r2SCAN predicts that Sc2RhSi3 (Cm, monoclinic) has a second-order elastic constant C44 of 71.7 GPa, a second-order elastic constant C55 of 51.0 GPa, a second-order elastic constant C66 of 68.4 GPa, a second-order elastic constant C15 of -0.5 GPa, a second-order elastic constant C25 of 11.1 GPa and a second-order elastic constant C35 of 13.6 GPa.
r2SCAN predicts that KPaV2O8 (P-3m1, trigonal) has a second-order elastic constant C11 of 85.4 GPa, a second-order elastic constant C12 of 38.3 GPa, a second-order elastic constant C13 of 8.7 GPa, a second-order elastic constant C33 of 32.6 GPa, a second-order elastic constant C44 of 11.2 GPa and a second-order elastic constant C14 of 5.0 GPa.
r2SCAN gives pentabismuth heptaoxide nitrate (Bi5O7(NO3)) (P2_1/c, monoclinic) a second-order elastic constant C46 of -2.0 GPa.
r2SCAN+rVV10 gives Ag2FeSnSe4 (Pmn2_1, orthorhombic) a second-order elastic constant C11 of 74.7 GPa, a second-order elastic constant C12 of 40.8 GPa, a second-order elastic constant C13 of 37.0 GPa, a second-order elastic constant C22 of 70.3 GPa, a second-order elastic constant C23 of 45.0 GPa and a second-order elastic constant C33 of 91.1 GPa.
r2SCAN+rVV10 predicts that tritin tetraoxide (Sn3O4) (P2_1/c, monoclinic) has a second-order elastic constant C46 of 5.3 GPa.
r2SCAN predicts that Sc2CuAg (P4/mmm) has a second-order elastic constant C11 of 130 GPa, a second-order elastic constant C12 of 70.1 GPa, a second-order elastic constant C13 of 76.4 GPa, a second-order elastic constant C33 of 122 GPa, a second-order elastic constant C44 of 50.7 GPa and a second-order elastic constant C66 of 44.1 GPa.
r2SCAN gives MgZr4S8 (C2/m) a second-order elastic constant C11 of 139 GPa, a second-order elastic constant C12 of 37.7 GPa, a second-order elastic constant C13 of 20.6 GPa, a second-order elastic constant C22 of 135 GPa, a second-order elastic constant C23 of 22.8 GPa and a second-order elastic constant C33 of 68.8 GPa.
r2SCAN predicts that NbCo4B2 (Cmmm, orthorhombic) has a second-order elastic constant C11 of 390 GPa, a second-order elastic constant C12 of 179 GPa, a second-order elastic constant C13 of 216 GPa, a second-order elastic constant C22 of 399 GPa, a second-order elastic constant C23 of 170 GPa and a second-order elastic constant C33 of 387 GPa.